{"formula": "Gd2AlSbO7", "sg": "Imma", "xc": "r²SCAN", "remark": "without LO-TO splitting", "top zone-centre optical mode [1/cm]": 770}
{"formula": "V2B2N2(BF4)F3", "sg": "P312", "xc": "r2SCAN+U+rVV10", "mass density [g cm⁻³]": 2.73, "E_hull (compound itself excluded from the hull) [meV atom⁻¹]": 33}
{"formula": "GeSbSe", "sg": "No. 52", "case": "temperature: 600, bands: hse06, doping: 19", "xc": "r2SCAN's bands fitted to HSE06's (with spin-orbit coupling)", "Eg used (HSE06+SOC, < 0 for band overlap) [eV]": 1.70}
{"formula": "Sr₄La₄Al₆HfWO₂₄", "sg": "No. 12", "xc": "r²SCAN", "E_form [eV atom⁻¹]": -3.41}